optB88-vdW//rev-vdW-DF2 predicts that the reaction Ru(PF3)5(g) + 15/2 H2(g) + 5 NH3(g) → Ru(s) + 5/2 N2(g) + 5 PH3(g) + 15 HF(g) (remark: this method missed its lab check, putting depositions too far uphill) has an electronic energy of reaction of 13.88 eV, a reaction free energy at 200 °C with each gas at 1 bar of 6.18 eV, a reaction free energy at 300 °C with each gas at 1 bar of 4.70 eV and a reaction free energy at 400 °C with each gas at 1 bar of 3.23 eV. r2SCAN+rVV10//rev-vdW-DF2 gives the reaction MoH2(EtCp)2(g) + 14 HCOOH(g) → Mo(s) + 28 CO(g) + 24 H2(g) (remark: this method missed its lab check, putting depositions too far uphill) an electronic energy of reaction of 38.73 eV, a reaction free energy at 200 °C with each gas at 1 bar of 8.14 eV, a reaction free energy at 300 °C with each gas at 1 bar of 3.03 eV and a reaction free energy at 400 °C with each gas at 1 bar of -2.12 eV. r2SCAN+rVV10//rev-vdW-DF2 predicts that the reaction Rh(cod)Cp(g) + 35/2 H2(g) → Rh(s) + 13 CH4(g) (cod: 1,5-cyclooctadiene) (remark: this method missed its lab check, putting depositions too far uphill) has an electronic energy of reaction of -15.61 eV, a reaction free energy at 200 °C with each gas at 1 bar of -10.92 eV, a reaction free energy at 300 °C with each gas at 1 bar of -10.47 eV and a reaction free energy at 400 °C with each gas at 1 bar of -9.96 eV.